Simulation summary

1. Cr3 F12 Li1 Rb2 (R-3m, No. 166): PBE+U cell volume per atom 15.6 Å^3/atom
2. Ba1 Sc2 Zr1 (P-6m2, No. 187), at the lattice parameters of BaY2Zr: TPSS density of states N(E) averaged over approximately EF ± 0.2 eV 1.562 states/eV per atom
3. W2C (Pbcn): DFT-PBEsol density of states N(E) averaged over approximately EF ± 0.4 eV 0.478 states/eV per atom, energy difference ΔE with respect to the P-31m phase -16.52 meV/atom
4. CuCdS2 (P-4m2): DFT-PBE crystallographic density Dx 4.611 g/cm^3, mean NN distance 2.361 Å, lattice parameter a 3.954 Å, c-axis length 5.529 Å, avg. NN distance at the Cd site (4 neighbors) 2.533 Å
5. Au1 Ga1 Sn1 (I4mm, No. 107): DFT-PBEsol cell volume per atom 20.1 Å^3/atom
6. Ge1 Sc2 Se2 Te2 (I-4m2, No. 119), biaxial ε∥ = -3.6%, (001) plane: DFT (LDA) cell volume per atom 23.1 Å^3/atom
7. Br1 Ge2 N1 (Pmn2_1, No. 31), at the lattice parameters of Ge2NCl: rev-vdW-DF2 calculated band-gap energy 0.51 eV
8. Hg2 S2 Se1 Zn1 (P3m1, No. 156): r2SCANh+D4 calculated band-gap energy 0.43 eV